Simulation summary

The (N_O + H_i) complex in A-La2O3 (charge -1, spin 1/2, on the O site with 6 La at a mean 2.73 Å, about C3v symmetry, nucleus: La with 7 O at 2.36 to 2.82 Å, 4.23 Å from the atom with the most spin, mean of 3 alike) was studied in DFT-HSE06 (remark: hardly checked against measurements for such a metal; this charge is never the stable one; the orbital term is left out, and may be large; the isotropic part lacks core polarization), where its isotropic hyperfine constant a_iso of ¹³⁹La equals -9.68 MHz and its b(¹³⁹La) (A∥ = a_iso + 2b) equals 2.13 MHz.